Calculated properties

Compound & System & Method & Remark & Net Mo growth per cycle (100 °C) [atoms/nm²] & Net Mo growth per cycle (200 °C) [atoms/nm²] & Net Mo growth per cycle (300 °C) [atoms/nm²] \\
\hline
MoF$_5$/CH$_3$CH$_2$OH thermal ALD process for Mo on Mo(110) & doses: 10 Pa for 2 s then 100 Pa for 10 s, with 5 s purges & a mean-field microkinetic model on RPBE//rev-vdW-DF2 (worse than guessing on published processes) & this model missed its lab check; no growth of Mo; that may be false, as this functional puts deposition too far uphill & 0.00 & 0.00 & 0.00 \\